Computed values

[r2SCAN] silver gallium telluride [F-43m, cubic]: density ρ = 5.751 g/cm³, average nearest-neighbor distance ⟨d_NN⟩ = 2.672 Å, lattice parameter along the a axis = 12.60 Å [experimental value: AgGaTe2 (chalcopyrite, I-42d): density = 6.05 g/cm³ (X-ray)]
[PBEsol] La2PdNiPb2 [P-6m2, hexagonal]: density ρ = 9.908 g/cm³, average nearest-neighbor distance ⟨d_NN⟩ = 2.924 Å, lattice parameter along the a axis = 4.747 Å, c lattice constant = 7.363 Å, average Pb-site bond length (3 nearest neighbors) = 2.741 Å
[PBEsol] Zr4FePdP2 [Pm, monoclinic]: density ρ = 7.213 g/cm³, average nearest-neighbor distance ⟨d_NN⟩ = 2.527 Å, lattice parameter along the a axis = 5.266 Å, b = 3.688 Å, c lattice constant = 7.450 Å, conventional unit cell angle β = 110.4 °
[PBEsol] Ti2V3N5 [P-6m2, hexagonal]: density ρ = 6.022 g/cm³, average nearest-neighbor distance ⟨d_NN⟩ = 2.058 Å, lattice parameter along the a axis = 2.770 Å, c lattice constant = 13.22 Å, average Ti-site bond length (6 nearest neighbors) = 2.113 Å
[r2SCAN] Cu3In2Ge [Amm2, orthorhombic]: density ρ = 8.226 g/cm³, average nearest-neighbor distance ⟨d_NN⟩ = 2.627 Å, lattice parameter along the a axis = 4.167 Å, b = 4.156 Å, c lattice constant = 11.49 Å, average Ge-site bond length (8 nearest neighbors) = 2.726 Å
[r2SCAN] AgGe [P6/mmm]: density ρ = 7.320 g/cm³, average nearest-neighbor distance ⟨d_NN⟩ = 2.764 Å, lattice parameter along the a axis = 5.662 Å, c lattice constant = 4.425 Å, average Ge-site bond length (6 nearest neighbors) = 2.777 Å
[r2SCAN] Cr4MgGa [P4/nmm] (remark: not the ground state; doubtful: the cells may be in different spin or electronic states, so their differences needn't come from the stated change): density ρ = 6.002 g/cm³, average nearest-neighbor distance ⟨d_NN⟩ = 2.529 Å, lattice parameter along the a axis = 3.027 Å, c lattice constant = 18.24 Å, average Mg-site bond length (14 nearest neighbors) = 2.919 Å
[HSE06] MgZn2HgSe4 [Aem2]: density ρ = 5.498 g/cm³, average nearest-neighbor distance ⟨d_NN⟩ = 2.505 Å, lattice parameter along the a axis = 8.347 Å, b = 8.325 Å, c lattice constant = 11.68 Å
[r2SCAN+D3(BJ)] Hf2ZrSnS8 [P-1, triclinic], atomic ordering with P-1 symmetry: density ρ = 5.031 g/cm³, average nearest-neighbor distance ⟨d_NN⟩ = 2.534 Å, lattice parameter along the a axis = 6.956 Å, b = 7.279 Å, c lattice constant = 11.29 Å
[PBEsol] Ta2NbSbO10 [Cm, monoclinic]: density ρ = 6.336 g/cm³, average nearest-neighbor distance ⟨d_NN⟩ = 1.922 Å, lattice parameter along the a axis = 7.720 Å, b = 7.682 Å, c lattice constant = 6.827 Å, conventional unit cell angle β = 107.5 °
[PBEsol] MgBe3Se4 [P-43m, cubic]: density ρ = 3.990 g/cm³, average nearest-neighbor distance ⟨d_NN⟩ = 2.292 Å, lattice parameter along the a axis = 5.347 Å, average Be-site bond length (4 nearest neighbors) = 2.266 Å
[r2SCAN] Ga5NSb4 [Imm2, orthorhombic]: density ρ = 5.739 g/cm³, average nearest-neighbor distance ⟨d_NN⟩ = 2.385 Å, lattice parameter along the a axis = 4.134 Å, b = 20.82 Å, c lattice constant = 5.714 Å, average Sb-site bond length (4 nearest neighbors) = 2.641 Å
[r2SCAN] RhCo2Pt2 [C2/m, monoclinic]: density ρ = 14.98 g/cm³, average nearest-neighbor distance ⟨d_NN⟩ = 2.609 Å, lattice parameter along the a axis = 8.405 Å, b = 3.825 Å, c lattice constant = 5.949 Å, conventional unit cell angle β = 134.9 °
[PBEsol] 18R-ZnS [R3m]: density ρ = 4.205 g/cm³, average nearest-neighbor distance ⟨d_NN⟩ = 2.320 Å, lattice parameter along the a axis = 3.787 Å, c lattice constant = 55.76 Å, average Zn-site bond length (4 nearest neighbors) = 2.321 Å [experimental value: a = 3.82, c = 46.8 Å (15R, hexagonal axes); ZnS (phase not stated): density = 4100 kg/m³ (Ag-activated scintillator)]
[r2SCAN+D3(BJ)] selenium(IV) oxide [P2_1, monoclinic]: density ρ = 4.014 g/cm³, average nearest-neighbor distance ⟨d_NN⟩ = 1.691 Å, conventional unit cell angle β = 92.28 °, average Se-site bond length (2 nearest neighbors) = 1.721 Å [experimental value: SeO2 (selenolite, tetragonal, P42/mbc): density = 4.161 g/cm³ (299 K, X-ray diffraction)]
[HSE06] SnMg7S6Se2 [P3m1, trigonal]: density ρ = 2.688 g/cm³, average nearest-neighbor distance ⟨d_NN⟩ = 2.490 Å, lattice parameter along the a axis = 4.079 Å, c lattice constant = 27.41 Å, average Sn-site bond length (4 nearest neighbors) = 2.798 Å
[PBEsol] VNiSi3 [P2/m, monoclinic]: density ρ = 4.711 g/cm³, average nearest-neighbor distance ⟨d_NN⟩ = 2.244 Å, lattice parameter along the a axis = 3.796 Å, b = 3.542 Å, c lattice constant = 10.34 Å, conventional unit cell angle β = 100.6 °
[PBEsol] Ag2ZrSe3 [Cmc2_1, orthorhombic]: density ρ = 6.002 g/cm³, average nearest-neighbor distance ⟨d_NN⟩ = 2.521 Å, lattice parameter along the a axis = 11.79 Å, b = 7.228 Å, c lattice constant = 7.062 Å, average Zr-site bond length (4 nearest neighbors) = 2.544 Å
[PBEsol] Fe3Si [Fm-3m], -1.2% uniaxial strain along [001]: density ρ = 7.713 g/cm³, average nearest-neighbor distance ⟨d_NN⟩ = 2.392 Å, shortest Fe–X distance (X in the first shell) = 2.392 Å, first-shell Fe bond distance (max.) = 2.392 Å, avg. transverse strain ε_T = 0.448 % [experimental value: unstrained Fe3Si (D0_3, Fm-3m): density = 7.25 g/cm³ (from lattice parameters)]
[r2SCAN] lutetium polonide [P6_3/mmc, hexagonal]: density ρ = 10.54 g/cm³, average nearest-neighbor distance ⟨d_NN⟩ = 3.145 Å, lattice parameter along the a axis = 4.123 Å, c lattice constant = 8.221 Å, average Lu-site bond length (6 nearest neighbors) = 3.145 Å
[r2SCAN] Ti3V3MoNi [R-3, rhombohedral]: density ρ = 6.491 g/cm³, average nearest-neighbor distance ⟨d_NN⟩ = 2.443 Å, lattice parameter along the a axis = 6.852 Å, c lattice constant = 17.03 Å, average Ni-site bond length (12 nearest neighbors) = 2.706 Å
[PBEsol] WMn2InB4 [Pmmm, orthorhombic]: density ρ = 9.577 g/cm³, average nearest-neighbor distance ⟨d_NN⟩ = 1.997 Å, lattice parameter along the a axis = 2.988 Å, b = 3.036 Å, c lattice constant = 8.636 Å, average In-site bond length (2 nearest neighbors) = 2.452 Å
[r2SCAN] BeZn5S4Te2 [P3m1, trigonal]: density ρ = 4.637 g/cm³, average nearest-neighbor distance ⟨d_NN⟩ = 2.344 Å, lattice parameter along the a axis = 3.924 Å, c lattice constant = 19.31 Å, average Zn-site bond length (4 nearest neighbors) = 2.422 Å
[r2SCAN] BFN [P4/mmm, tetragonal], P4/mmm site ordering, fraction of unlike pairs = 67%: density ρ = 6.413 g/cm³, average nearest-neighbor distance ⟨d_NN⟩ = 2.172 Å